Calculated properties

PdNi2Sn [P4/mmm] was studied in r2SCAN meta-GGA, where its volume equals 13.8 Å³ per atom.
Within HSE06 hybrid DFT, double perovskite Ba2MgTeO6 is found to have a computed band gap of 4.07 eV.
Within v2-sregTM, Rh2CuAl [P4/mmm] is found to have a density of states within about 0.2 eV of the Fermi level of 0.979 states/eV per atom and a mean Fermi velocity of 2.864 10⁵ m/s.
Within PET-OMat-S (machine-learned potential), V4Cr2N3 [C2] (remark: without LO-TO splitting) is found to have a highest zone-center phonon of 681 cm⁻¹.
Within r2SCAN meta-GGA, Ge2Si [P3m1] (-0.75% biaxial strain parallel to (0001)) is found to have an energy relative to the unstrained cell of 1.710 meV/atom and a mean in-plane stress, positive in tension of -1.539 GPa.
Within mTASK, MgAs2 [I4122] is found to have a hole mass (harmonic mean over directions) of 0.465 m_e.
Within DFT (PBEsol), Sc2AlN3 [Immm] (at p = 2.5 GPa) is found to have a computed band gap of 0.36 eV.
RePt5 [Cmmm] was studied in DFT (PBEsol), where its formation energy equals -0.04 eV per atom.
Within r2SCAN meta-GGA, NiPd2In3 [P-3m1] is found to have a computed band gap of 0.00 eV.
BaAu2HfSe3S [P1] was studied in DFT (PBEsol), where its computed band gap equals 0.96 eV.
Within BEEF-vdW, GeBi2SeTe3 [R3m] (remark: without LO-TO splitting) is found to have a highest zone-center phonon of 171 cm⁻¹.
Within DFT-LDA, Hf2CS [R-3m] is found to have a volume of 14.4 Å³ per atom.
Within r²SCAN+rVV10, TiMoTaSe6 [P3m1] is found to have a volume of 21.5 Å³ per atom.
Within HSE06 hybrid DFT, half-Heusler TiPtGe (under biaxial strain of +3% in the (110) plane, other dimensions fixed) is found to have a computed smallest direct gap of 2.296 eV.
spinel cadmium indium oxide (-1% uniaxial deformation along [001]) was studied in HSE06 hybrid DFT (remark: without LO-TO splitting), where its highest zone-center phonon equals 612 cm⁻¹.
Within HISS+SOC, pyrite-type platinum diarsenide is found to have a computed band gap of 1.09 eV. In experiments on PtAs2 (Pa-3), the band gap is 0.8 eV (polycrystal, thermal gap, approximate, sintered sample, from 700-1000 K data, resistivity vs temperature).
Within MACE-MPA-0 (machine-learned potential), Cu2CdSnS2TeSe [P1] is found to have a transverse speed of sound in a polycrystal of 1.847 km/s and an elastic Debye temperature of 211.8 K.
Within rev-vdW-DF2, CaFe2Al3 [P4/mmm] (+2.25% shear deformation between [110] and [001]) is found to have a magnetic moment of 0.17 μB per atom.
Within r2SCAN meta-GGA, layered LiCoO2 [R-3m] is found to have a computed smallest direct gap of 1.956 eV.
Ag2HgSnSTe3 [Cm] (at p = 8 GPa) was studied in DFT (PBEsol), where its lowest optical phonon at the zone centre (negative if imaginary) equals 22.47 cm⁻¹.
BaSrB2O5 [P1] was studied in MACE-MPA-0 (machine-learned potential), where its lowest optical phonon at the zone centre (negative if imaginary) equals 88.51 cm⁻¹.
Within DFT (PBEsol), CaZnSi [P63/mmc] is found to have a density of states within about 0.2 eV of the Fermi level of 0.242 states/eV per atom, a Drude plasma energy (mean over directions) of 1.829 eV, a Drude plasma energy (in the basal plane) of 1.982 eV, a Drude plasma energy (along c) of 1.476 eV, a resistivity times mean free path, ρλ (mean over directions) of 63.98 10⁻¹⁶ Ω m² and a resistivity times mean free path, ρλ (in the basal plane) of 65.23 10⁻¹⁶ Ω m².
Within r2SCAN meta-GGA, BaSrTe2 [P4/mmm] (at p = 3 GPa) (remark: without LO-TO splitting) is found to have a highest zone-center phonon of 138 cm⁻¹.
Within DFT-LDA, PbAg2SiSTe3 [Cm] is found to have a formation energy of -0.12 eV per atom.